Computed values

Sr3CaAl8 (P3m1), neutral N interstitial, 36-atom cell; DFT (PBEsol); density of states within about 0.4 eV of the Fermi level 0.475 states/eV per atom
Mg₃Au (P6₃cm), Cu at the Au position (Cu_Au), substitution level 1/6; r²SCAN+SOC; density of states within about 0.4 eV of the Fermi level 0.297 states/eV per atom
HfTa₂VC₃ (R3m), neutral C-site vacancy (v_C) (next to 6 Ta), 28 atoms per supercell; DFT (PBEsol); density of states within about 0.4 eV of the Fermi level 0.545 states/eV per atom
SrLaAuIn (F-43m); WC; density of states within about 0.4 eV of the Fermi level 0.678 states/eV per atom
Y₆Ge₂SbSe₃ (P1̄), neutral Ge-site vacancy (V_Ge), 36 atoms per supercell; r2SCAN meta-GGA; density of states within about 0.4 eV of the Fermi level 0.291 states/eV per atom
PdNiCuSn (Pmmm), Ag at the Pd position (Ag_Pd), with 25% silver; r2SCAN meta-GGA; density of states within about 0.4 eV of the Fermi level 0.439 states/eV per atom
Sc2InHf2N5 (C2/m), neutral N vacancy (next to 3 Hf and 3 Sc), 30-atom cell; HSE06 hybrid DFT; density of states within about 0.4 eV of the Fermi level 0.222 states/eV per atom
Co3Pd2Ni5 (Cm); r2SCAN meta-GGA; density of states within about 0.4 eV of the Fermi level 1.062 states/eV per atom; spin polarisation near the Fermi level -73.37 %; largest spin moment on one atom 2.115 μB
Ti3Pt (Pm-3n); DFT-LDA; density of states within about 0.4 eV of the Fermi level 1.177 states/eV per atom
Ba₃YNb₂O₉ (P3̄m1), neutral Nb-site vacancy (V_Nb), 30 atoms per supercell; HSE06 hybrid DFT; density of states within about 0.4 eV of the Fermi level 0.401 states/eV per atom
Hf₄Pt₁₆AlNi₁₁ (Cm); DFT (PBEsol); density of states within about 0.4 eV of the Fermi level 1.054 states/eV per atom; spin polarisation near the Fermi level -17.07 %; largest spin moment on one atom 0.396 μB
tetragonal molybdenum digermanide, Zn at the Ge position (Zn_Ge), substitution level 1/18; r2SCAN meta-GGA (remark: doubtful: the average over energy may be far from the value at the Fermi level itself, and can even change the other way); density of states within about 0.4 eV of the Fermi level 0.296 states/eV per atom
NaCl-type cadmium selenide, Nb at the Cd position (Nb_Cd), substitution level 1/16; HSE06 hybrid DFT; density of states within about 0.4 eV of the Fermi level 0.273 states/eV per atom
CaIr₂SiGe (I4mm); MS1; density of states within about 0.4 eV of the Fermi level 0.288 states/eV per atom
NbWIr6 (P-6m2); HSE06 hybrid DFT; density of states within about 0.4 eV of the Fermi level 0.354 states/eV per atom
MgRh₂Pt (P4/mmm), neutral Mg-site vacancy (V_Mg), 32 atoms per supercell; HSE06 hybrid DFT; density of states within about 0.4 eV of the Fermi level 0.530 states/eV per atom
YScAsSe (R3m), neutral Y-site vacancy (V_Y), 52 atoms per supercell; r²SCAN+SOC; density of states within about 0.4 eV of the Fermi level 0.406 states/eV per atom
Ni₁₁AsSi₄ (Amm2), two dopants in close proximity; OFR2; density of states within about 0.4 eV of the Fermi level 0.672 states/eV per atom
Sc3Bi2Se (C2/m); DFT (PBEsol); density of states within about 0.4 eV of the Fermi level 0.459 states/eV per atom
Sn₄Si₃Ge₅ (Cm), Ga at the Sn position (Ga_Sn) (site 2 of 4), with 12.5% gallium; BEEF-vdW; density of states within about 0.4 eV of the Fermi level 0.136 states/eV per atom
Ti₅NbC₂N₄ (P3m1), neutral Nb-on-Ti antisite defect (Nb_Ti) (site 4 of 5), 48 atoms per supercell; vdW-DF-cx (remark: doubtful: the cells may differ in a second way, such as a distortion that only some of them made, so their differences needn't come from the stated change); density of states within about 0.4 eV of the Fermi level 0.330 states/eV per atom
CaMgSn₆ (P4/mmm), neutral Sn-site vacancy (V_Sn) (next to 2 Ca, 2 Mg and 8 Sn), 32 atoms per supercell; DFT (PBEsol); density of states within about 0.4 eV of the Fermi level 0.479 states/eV per atom
Co₅Ni₂Ge₄ (P3m1), Pt at the Co position (Pt_Co) (next to 7 Co, 6 Ge and 1 Ni), substitution level 1/15; AM05; density of states within about 0.4 eV of the Fermi level 0.911 states/eV per atom; spin polarisation near the Fermi level -30.72 %; largest spin moment on one atom 1.421 μB
Sc₄IrCu₂Al (R3̄m), Zn at the Cu position (Zn_Cu), substitution level 1/8; r²SCAN+SOC; density of states within about 0.4 eV of the Fermi level 0.559 states/eV per atom